{"compound": "V_O defect in amorphous In-Mg-Zn oxide, In/Mg/Zn = 3/1/2", "method": "r²SCAN", "remark": "a learned potential made the glass; not checked against measurements; the RPA puts such levels lower in energy; leaves out sites that trap nothing; some of its traps are shallow in r2SCAN, and may ionise in a larger cell", "std. dev. of the charge-state transition level ε(+2/0) over sites [eV]": 0.28, "spread (1σ) of the +2/0 defect transition level over sites, once any downhill hop has occurred in each charge state [eV]": 0.15, "standard deviation among sites of the +2/0 charge transition level, both charge states confined to one site [eV]": 0.22}
{"compound": "interstitial O in non-crystalline In-Ga oxide of metal ratio In:Ga = 1:1", "method": "HSE06", "remark": "a learned potential made the glass; not checked against measurements, and a related check on crystals missed", "std. dev. of the charge-state transition level ε(0/-2) over sites [eV]": 0.21, "site-to-site standard deviation of the charge transition level ε(0/-2) relative to the VBM [eV]": 0.22}
{"compound": "oxygen vacancy (V_O) in amorphous indium silicon oxide with In:Si = 14:1", "method": "r²SCAN", "remark": "a learned potential made the glass; not checked against measurements; the RPA puts such levels lower in energy; leaves out sites that trap nothing; some of its traps are shallow in r2SCAN, and may ionise in a larger cell", "std. dev. of the charge-state transition level ε(+2/0) over sites [eV]": 0.46, "spread (1σ) of the +2/0 defect transition level over sites, once any downhill hop has occurred in each charge state [eV]": 0.31, "standard deviation among sites of the +2/0 charge transition level, both charge states confined to one site [eV]": 0.32}
{"compound": "fluorine substituting for oxygen in amorphous Ga2O3", "method": "r²SCAN", "remark": "a learned potential made the glass; not checked against measurements", "std. dev. of the charge-state transition level ε(+1/-1) over sites [eV]": 0.18}
{"compound": "interstitial H in amorphous In-Sb oxide (In:Sb = 5:1)", "method": "HISS", "remark": "a learned potential made the glass; not checked against measurements", "standard deviation across defect sites of the +1/-1 thermodynamic transition level (non-hydride configurations excluded at charge -1) [eV]": 0.12}
{"compound": "O-site Cl dopant in amorphous InGaZnO (In/Ga/Zn = 3/2/1)", "method": "DD-PBE0", "remark": "a learned potential made the glass; not checked against measurements; some of its traps are shallow in r2SCAN, and may ionise in a larger cell", "std. dev. of the charge-state transition level ε(+1/-1) over sites [eV]": 0.27}
{"compound": "an O vacancy in amorphous Ga-Sn-Zn oxide (Ga:Sn:Zn = 1:2:4)", "method": "r²SCAN", "remark": "a learned potential made the glass; not checked against measurements; the RPA puts such levels lower in energy; some of its traps are shallow in r2SCAN, and may ionise in a larger cell", "std. dev. of the charge-state transition level ε(+2/0) over sites [eV]": 0.53, "spread (1σ) of the +2/0 defect transition level over sites, once any downhill hop has occurred in each charge state [eV]": 0.42, "standard deviation among sites of the +2/0 charge transition level, both charge states confined to one site [eV]": 0.28}
{"compound": "oxygen vacancy (V_O) in amorphous indium tin oxide with In:Sn = 5:1", "method": "DD-PBE0", "remark": "a learned potential made the glass; not checked against measurements; some of its traps are shallow in r2SCAN, and may ionise in a larger cell; leaves out sites that trap nothing; at some sites another trap is over 1 eV lower", "std. dev. of the charge-state transition level ε(+2/0) over sites [eV]": 0.46, "spread (1σ) of the +2/0 defect transition level over sites, once any downhill hop has occurred in each charge state [eV]": 0.39, "standard deviation among sites of the +2/0 charge transition level, both charge states confined to one site [eV]": 0.52}